Within PBEsol ΔSCF on r2SCAN geometries, the C_As-V_As complex in cubic gallium arsenide (charge 0, atom: As with 4 Ga at 2.41 to 2.48 Å, 4.0 Å from the defect) (remark: such values missed their lab check; one k-point can split like atoms by about 0.3 eV) is found to have a core-level As 3d binding-energy shift (relative to the perfect crystal) of 0.12 eV. Within r2SCAN ΔSCF on HSE06 geometries, an As atom (bonded to 1 Al at 2.41 Å, 2 Ga at 2.51 to 2.53 Å and 1 As at 2.53 Å; 1.1 Å into the GaAs from the interface) in a stack of Al2O3 on arsenic-terminated (001) GaAs (remark: atoms' shifts narrowly missed their lab check; one small model of the interface) is found to have a core-level As 3d binding-energy shift (relative to the mean line inside the GaAs) of 0.45 eV. The As_Si-C_O complex in quartz (silica) (space group P3221) (charge -1, atom: As with 1 C at 1.79 Å and 2 O at 1.85 to 1.89 Å, part of the defect) was studied in HSE06 ΔSCF on r2SCAN geometries (remark: such values missed their lab check), where its core-level As 3d binding-energy shift (relative to As on Si's site at charge +1) equals -6.32 eV. An As atom (bonded to 2 Ga at 2.42 to 2.49 Å and 1 In at 2.56 Å; 0.8 Å into the In0.5Ga0.5As from the interface) in a stack of Al2O3/In0.5Ga0.5As(110) was studied in PBEsol ΔSCF on HSE06 geometries (remark: atoms' shifts narrowly missed their lab check; one small model of the interface; the alloy is an ordered stand-in), where its core-level As 3d binding-energy shift (relative to the mean line inside the In0.5Ga0.5As) equals -0.48 eV, its initial-state part of the As 3d shift (relative to the mean line inside the In0.5Ga0.5As) equals -0.60 eV and its final-state (screening) part of the As 3d shift (relative to the mean line inside the In0.5Ga0.5As) equals 0.12 eV.